Crystal & Case & Theory & Remark & Result \\
\hline
bare Ru(0001) & one impact of a neutral 75 eV Ar atom, incident along the normal, aimed at a point 0.1 Å from the middle of the widest gap between the top atoms, on a line that passes 1.46 Å from Ru at the top and 1.58 Å from Ru at the top, slab at 0 K & r²SCAN molecular dynamics & one trajectory, not a mean & Ar projectile depth at deepest penetration (from the topmost host atom, positive downward) 0.93 Å; distance of closest approach between the projectile and any Ru atom 1.29 Å; largest kinetic energy acquired by a recoiling Ru atom of the target 36.98 eV \\
clean (100) surface of TiN & one impact of a neutral 35 eV Ar atom, incident along the normal, aimed at a point 0.1 Å from the middle of the widest gap between the top atoms, on a line that passes 1.40 Å from N at the top and 1.58 Å from N at the top, slab at 0 K & RPBE molecular dynamics & not checked against measurements; one trajectory, not a mean & Ar projectile depth at deepest penetration (from the topmost host atom, positive downward) 0.23 Å; largest energy transferred to a single slab atom 5.86 eV \\